Computed values

With r²SCAN, we obtain for intermetallic Ag$_2$AuGa$_8$ in C2/m, no. 12 an imaginary dielectric function ε$_2$ (interband only) at 3 eV of 12 and an imaginary dielectric function ε$_2$ (interband only) at 5 eV of 3.3.